{"formula": "orthorhombic ThNbN3", "sg": "Pnma", "xc": "DFT-PBE", "ΔE_f [eV/atom]": -1.33}
{"formula": "Ga2ZrI6", "sg": "P-31m", "xc": "rev-vdW-DF2", "mean atomic volume [Å³/atom]": 38.8}
{"formula": "tetragonal BeAlF5", "sg": "I-4", "xc": "DFT-r2SCAN", "magnetic moment per atom [μB/atom]": 0.00}
{"formula": "tetragonal MnFeF4", "sg": "I4_1md", "xc": "a study of an altermagnet's splitting in HSE06 (with r2SCAN+rVV10's k-mesh correction)", "remark": "from a coarse k-mesh", "mean AM spin splitting at the HSE06 level [eV]": 0.022}
{"formula": "monoclinic K2Mn2V9O17", "sg": "P2_1/m", "xc": "r2SCAN+U", "mass per unit volume [g cm⁻³]": 4.16, "energy relative to competing phases [meV atom⁻¹]": 29}
{"formula": "orthorhombic BaSr3(O2)4", "sg": "Cmmm", "xc": "DFT-r2SCAN", "computed electronic band gap [eV]": 3.21}
{"formula": "tetragonal CuBe2AlSe4", "sg": "I-4", "xc": "DFT-HSE06", "computed smallest direct band-gap energy E_g,dir [eV]": 3.01}
{"formula": "tetragonal Ti4VAlTe2", "sg": "I4/mcm", "xc": "DFT-r2SCAN", "maximum local magnetic moment [μ_B]": 1.41, "saturation magnetic polarisation J_s [T]": 0.00, "absolute spin polarisation at the Fermi level [%]": 0.0, "magnetic energy difference ΔE = E_other − E_FM (lowest-energy other order) [meV per magnetic atom]": -28}